Computed values

compound; case; method; remark; Hf 4f7/2 core ionization energy (relative to the vacuum level of the surface with no adsorbate, calibrated using one experimental peak) [eV]
F-terminated monoclinic HfO₂(001) (7.6 bridging F/nm²); "surface Hf atom (bonded to 4 O and 2 F, and to Br of the adsorbate; 0.9 Å below the adsorbate-free surface's top heavy atom) beside reacted HBr (split into Br (on Hf) and H (on O)), areal coverage of 0.95 per square nanometer"; HSE06 ΔSCF on r2SCAN+rVV10 geometries; "its lab check passed, but had no case like this; one of several forms of this termination; the surface is metastable, as it has a lower form; its calibration, in a metal, may not carry over; other products may be lower; less sure for a transition metal in a compound"; 23.07